First-principles data

HSE06+SOC predicts that holes in Cd2Sn2Sb3As (C2) has a Seebeck coefficient at 600 K and a carrier concentration of 1e+18 cm⁻³ of -30 uV/K, a Seebeck coefficient at 600 K and a carrier concentration of 1e+19 cm⁻³ of 212 uV/K and a Seebeck coefficient at 600 K and a carrier concentration of 1e+20 cm⁻³ of 134 uV/K.
HSE06+SOC gives holes in stibnite Sb2S3 (Pnma, #62) a Seebeck coefficient at 600 K and a carrier concentration of 1e+18 cm⁻³ of 636 uV/K, a Seebeck coefficient at 600 K and a carrier concentration of 1e+19 cm⁻³ of 440 uV/K, a Seebeck coefficient at 600 K and a carrier concentration of 1e+20 cm⁻³ of 260 uV/K and a Seebeck coefficient at 600 K and a carrier concentration of 1e+21 cm⁻³ of 117 uV/K.
HSE06+SOC gives electrons in BiScS3 (R3c) a Seebeck coefficient at 600 K and a carrier concentration of 1e+18 cm⁻³ of -606 uV/K, a Seebeck coefficient at 600 K and a carrier concentration of 1e+19 cm⁻³ of -409 uV/K, a Seebeck coefficient at 600 K and a carrier concentration of 1e+20 cm⁻³ of -218 uV/K and a Seebeck coefficient at 600 K and a carrier concentration of 1e+21 cm⁻³ of -75 uV/K.
HSE06+SOC predicts that electrons in monoclinic Ag3VO4 has a Seebeck coefficient at 600 K and a carrier concentration of 1e+18 cm⁻³ of -661 uV/K, a Seebeck coefficient at 600 K and a carrier concentration of 1e+19 cm⁻³ of -462 uV/K, a Seebeck coefficient at 600 K and a carrier concentration of 1e+20 cm⁻³ of -265 uV/K and a Seebeck coefficient at 600 K and a carrier concentration of 1e+21 cm⁻³ of -82 uV/K.
HSE06+SOC predicts that electrons in BaZnS2 (Pnma) has a Seebeck coefficient at 600 K and a carrier concentration of 1e+18 cm⁻³ of -488 uV/K, a Seebeck coefficient at 600 K and a carrier concentration of 1e+19 cm⁻³ of -293 uV/K and a Seebeck coefficient at 600 K and a carrier concentration of 1e+20 cm⁻³ of -123 uV/K.
r2SCAN+SOC predicts that electrons in trigonal Li2SiF6 (P321, #150) has a Seebeck coefficient at 600 K and a carrier concentration of 1e+18 cm⁻³ of -531 uV/K, a Seebeck coefficient at 600 K and a carrier concentration of 1e+19 cm⁻³ of -335 uV/K and a Seebeck coefficient at 600 K and a carrier concentration of 1e+20 cm⁻³ of -154 uV/K.
r2SCAN+SOC predicts that electrons in monoclinic NaLa2TaO6 (P21/c, #14) has a Seebeck coefficient at 600 K and a carrier concentration of 1e+18 cm⁻³ of -764 uV/K, a Seebeck coefficient at 600 K and a carrier concentration of 1e+19 cm⁻³ of -565 uV/K, a Seebeck coefficient at 600 K and a carrier concentration of 1e+20 cm⁻³ of -367 uV/K and a Seebeck coefficient at 600 K and a carrier concentration of 1e+21 cm⁻³ of -174 uV/K.
HSE06+SOC gives holes in orthorhombic ordered Mg0.5Cd0.5Te (Pmn21, #31) a Seebeck coefficient at 600 K and a carrier concentration of 1e+18 cm⁻³ of 589 uV/K, a Seebeck coefficient at 600 K and a carrier concentration of 1e+19 cm⁻³ of 393 uV/K, a Seebeck coefficient at 600 K and a carrier concentration of 1e+20 cm⁻³ of 211 uV/K and a Seebeck coefficient at 600 K and a carrier concentration of 1e+21 cm⁻³ of 68 uV/K.
HSE06+SOC gives holes in gamma-BaAlF5 (remark: The holes are so heavy that they may hop rather than move in bands, which the calculation assumes) a Seebeck coefficient at 600 K and a carrier concentration of 1e+18 cm⁻³ of 857 uV/K, a Seebeck coefficient at 600 K and a carrier concentration of 1e+19 cm⁻³ of 658 uV/K, a Seebeck coefficient at 600 K and a carrier concentration of 1e+20 cm⁻³ of 460 uV/K and a Seebeck coefficient at 600 K and a carrier concentration of 1e+21 cm⁻³ of 265 uV/K.
HSE06+SOC predicts that holes in cubic BeAlB (F-43m, #216) has a Seebeck coefficient at 600 K and a carrier concentration of 1e+18 cm⁻³ of 36 uV/K, a Seebeck coefficient at 600 K and a carrier concentration of 1e+19 cm⁻³ of 221 uV/K, a Seebeck coefficient at 600 K and a carrier concentration of 1e+20 cm⁻³ of 211 uV/K and a Seebeck coefficient at 600 K and a carrier concentration of 1e+21 cm⁻³ of 64 uV/K.
HSE06 hybrid DFT gives holes in orthorhombic LiDyO2 (Pnma, #62) a Seebeck coefficient at 600 K and a carrier concentration of 1e+18 cm⁻³ of 856 uV/K, a Seebeck coefficient at 600 K and a carrier concentration of 1e+19 cm⁻³ of 658 uV/K, a Seebeck coefficient at 600 K and a carrier concentration of 1e+20 cm⁻³ of 459 uV/K and a Seebeck coefficient at 600 K and a carrier concentration of 1e+21 cm⁻³ of 262 uV/K.
HSE06+SOC gives holes in trigonal K2PdC2 (P-3m1, #164) a Seebeck coefficient at 600 K and a carrier concentration of 1e+18 cm⁻³ of 779 uV/K, a Seebeck coefficient at 600 K and a carrier concentration of 1e+19 cm⁻³ of 581 uV/K, a Seebeck coefficient at 600 K and a carrier concentration of 1e+20 cm⁻³ of 382 uV/K and a Seebeck coefficient at 600 K and a carrier concentration of 1e+21 cm⁻³ of 186 uV/K.
HSE06+SOC predicts that holes in NaAuF4 (I4/mcm) has a Seebeck coefficient at 600 K and a carrier concentration of 1e+18 cm⁻³ of 846 uV/K, a Seebeck coefficient at 600 K and a carrier concentration of 1e+19 cm⁻³ of 648 uV/K, a Seebeck coefficient at 600 K and a carrier concentration of 1e+20 cm⁻³ of 450 uV/K and a Seebeck coefficient at 600 K and a carrier concentration of 1e+21 cm⁻³ of 255 uV/K.
r2SCAN+SOC gives electrons in HgZnS2 (I-42d) a Seebeck coefficient at 600 K and a carrier concentration of 1e+18 cm⁻³ of -318 uV/K, a Seebeck coefficient at 600 K and a carrier concentration of 1e+19 cm⁻³ of -144 uV/K and a Seebeck coefficient at 600 K and a carrier concentration of 1e+20 cm⁻³ of -47 uV/K.
r2SCAN+SOC predicts that holes in monoclinic LaSnF7 (P21/c, #14) (remark: The holes are so heavy that they may hop rather than move in bands, which the calculation assumes) has a Seebeck coefficient at 600 K and a carrier concentration of 1e+18 cm⁻³ of 806 uV/K, a Seebeck coefficient at 600 K and a carrier concentration of 1e+19 cm⁻³ of 607 uV/K, a Seebeck coefficient at 600 K and a carrier concentration of 1e+20 cm⁻³ of 409 uV/K and a Seebeck coefficient at 600 K and a carrier concentration of 1e+21 cm⁻³ of 210 uV/K.
HSE06+SOC predicts that electrons in tetragonal Sr4Al6CrO16 (I-4m2, #119) (remark: The electrons are so heavy that they may hop rather than move in bands, which the calculation assumes) has a Seebeck coefficient at 600 K and a carrier concentration of 1e+18 cm⁻³ of -724 uV/K, a Seebeck coefficient at 600 K and a carrier concentration of 1e+19 cm⁻³ of -526 uV/K, a Seebeck coefficient at 600 K and a carrier concentration of 1e+20 cm⁻³ of -327 uV/K and a Seebeck coefficient at 600 K and a carrier concentration of 1e+21 cm⁻³ of -121 uV/K.